Compound, System, Theory, Result
"initially bare W(110), then modified (added H: 14.2 per nm²)", "recoil ejection of H from the surface, kick along the outward normal to the H atom, which has 3 H-W bonds to the surface and is outermost, 0.85 nm² cell at 0 K, one trajectory after a recoil of 3.294 eV", r2SCAN molecular dynamics, hydrogen height increase Δh at 2.21 fs 0.54 Å; hydrogen height increase Δh at 4.81 fs 1.06 Å; hydrogen height increase Δh at 8.37 fs 1.58 Å; hydrogen height increase Δh at 13.57 fs 2.07 Å; hydrogen height increase Δh at 20.56 fs 2.53 Å
H-covered Si(110) with one H adsorbed on each first-layer Si atom, "recoil ejection of H from the surface, kick 25° from the outward normal at a random open azimuth to the H atom, which has 1 H-Si bond to the surface and is outermost, 1.25 nm² cell at 0 K, one trajectory after a recoil of 3.763 eV", r2SCAN molecular dynamics, hydrogen height increase Δh at 2.47 fs 0.56 Å; hydrogen height increase Δh at 5.16 fs 1.00 Å; hydrogen height increase Δh at 10.52 fs 1.51 Å; hydrogen height increase Δh at 21.75 fs 2.01 Å; hydrogen height increase Δh at 46.34 fs 2.51 Å